Simulation summary

compound & case & theory & remark & NQCC C_Q for ¹⁷O [MHz] \\
\hline
amorphous form of InGaZnO$_4$ & O atom (bonded to 1 Ga and 2 Zn; to 1 In, 1 Ga and 2 Zn without the defect; 3.03 Å from the defect) at interstitial H (charge -1; as H on metal; nearest metals Zn at 1.7 Å, Zn at 1.7 Å, Ga at 2.2 Å, In at 2.8 Å and In at 3.0 Å) & HSE06 on r²SCAN geometries & such values missed their lab check; a learned potential made the glass; usually not the lowest form at this charge; the sign means little, as η is near 1 & 3.52 \\